Simulation summary

At the the study of adsorption in HSE06+D4 (starting from r2SCAN's structures) level, a (001)-oriented As3 Rh4 Si1 surface (space group Pm, no. 6) (remark: on one of two sides that nearly tie) shows an energy of adsorption of hydrogen from D4-corrected HSE06 of -0.37 eV and a HSE06+D4 adsorption energy difference ΔE_H* − ΔE_CO* of 0.88 eV.
According to the study of adsorption in HSE06+D4 (starting from r2SCAN+rVV10's structures), a (112̄0)-oriented LiNbO3-type ZnSnO₃ surface (remark: at this coverage) has an energy of adsorption of hydrogen from D4-corrected HSE06 of -0.85 eV.
According to the study of adsorption in HSE06+D4 (starting from r2SCAN's structures), a (001)-oriented orthorhombic CaZrO₃ surface (space group Pnma, no. 62) has an energy of adsorption of hydrogen from D4-corrected HSE06 of 1.00 eV.
At the the study of adsorption in HSE06+D4 (starting from r2SCAN's structures) level, a (301)-oriented La2 Mg1 Ru2 surface (space group P4/mbm, no. 127) (remark: on one of two sides that nearly tie) shows an energy of adsorption of hydrogen from D4-corrected HSE06 of -1.037 eV.
At the the study of adsorption in HSE06+D4 (starting from r2SCAN's structures) level, the (0001) surface of Pt3In2 (space group P63/mmc) shows an energy of adsorption of hydrogen from D4-corrected HSE06 of -0.75 eV, an adsorption energy E_ads of CO calculated using HSE06 with the D4 dispersion correction of -1.35 eV and a HSE06+D4 adsorption energy difference ΔE_H* − ΔE_CO* of 0.60 eV.
At the the study of adsorption in HSE06+D4 (starting from r2SCAN's structures) level, the (100) surface of Bi2Fe4O9 (space group Pbam) shows an energy of adsorption of hydrogen from D4-corrected HSE06 of -0.86 eV.
According to the study of adsorption in HSE06+D4 (starting from r2SCAN's structures), a (001)-oriented Mo2 Ti2 V1 surface (space group I4/mmm, no. 139) has an energy of adsorption of hydrogen from D4-corrected HSE06 of -1.00 eV, an energy of adsorption of nitrogen from D4-corrected HSE06 of -3.36 eV and a ΔE_H* − ΔE_N* at the HSE06-D4 level of 2.36 eV.
At the the study of adsorption in HSE06+D4 (starting from r2SCAN's structures) level, the (110) surface of SnGeO4 (space group I41md) (remark: at this coverage) shows an energy of adsorption of hydrogen from D4-corrected HSE06 of -0.25 eV.
According to the study of adsorption in HSE06+D4 (starting from r2SCAN's structures), a (102)-oriented Hf3 N2 Zr1 surface (space group Pm, no. 6) has an energy of adsorption of hydrogen from D4-corrected HSE06 of -1.62 eV.
According to the study of adsorption in HSE06+D4 (starting from r2SCAN's structures), a (101)-oriented Bi1 Te1 Tl3 surface (space group P2₁/m, no. 11) (remark: at this coverage) has an energy of adsorption of hydrogen from D4-corrected HSE06 of 0.63 eV.
According to the study of adsorption in HSE06+D4 (starting from r2SCAN's structures), a (112̄0)-oriented wurtzite MgTe surface has an energy of adsorption of hydrogen from D4-corrected HSE06 of 1.64 eV.
According to the study of adsorption in HSE06+D4 (starting from r2SCAN's structures), a (0001)-oriented Al3 C5 Hf3 surface (space group P6₃/mmc, no. 194) has an energy of adsorption of hydrogen from D4-corrected HSE06 of -1.12 eV.